Tl3SbS4 (space group #2), (1-10) facet, top layer Tl, then Tl and S by r²SCAN+rVV10 => tensile surface stress averaged over directions 0.1 N/m
HgCdTe2 (space group #156), (11-20) facet, top layer HgCdTe2, then HgCdTe2 by r²SCAN+rVV10 => tensile surface stress averaged over directions 0.3 N/m